Computed values

LDA on rescaled PBEsol geometries predicts that molybdenum as a solute on the (111) face of cubic rhodium (Rh) (Fm-3m, No. 225) (vicinal (332) face without reconstruction, 12.3 Å terraces separated by close-packed B ledges (triangular microfacets), one ledge-attached Mo adatom per 8.0 Å of ledge) has a Mo site moment, m(Mo) of 0.0 Bohr magnetons.